DFT results

When CAN-SiO₂ (365 K, 3 bar) is calculated with PBE-D3(BJ), the E_rel (referenced to the quartz form) is 10.4 kJ/mol per T.